Calculated properties

Calculations on a cobalt interstitial defect in diamond cubic silicon (Fd-3m, no. 227) (charge +1, spin 1, about Td symmetry, nucleus: Si with 4 Si at 2.35 to 2.36 Å, 4.78 Å from the atom with the most spin, mean of 4 alike) with DD-PBE0 on HSE06 geometries yield a net spin on the atom (in its Voronoi cell) of -0.001 electrons.

With PBEsol on HSE06 geometries, we obtain for the arsenic-oxygen pair (As<sub>Si</sub>–O<sub>i</sub>) in 4H-silicon carbide (P6<sub>3</sub>mc, no. 186) (4H polytype, charge 0, spin 1/2, on the quasi-cubic site of Si, about C1 symmetry, nucleus: C with 4 Si at 1.86 to 1.88 Å, 1.86 Å from the atom with the most spin) (remark: this charge is never the stable one; probably depends on the cell's size) a net spin on the atom (in its Voronoi cell) of 0.024 electrons.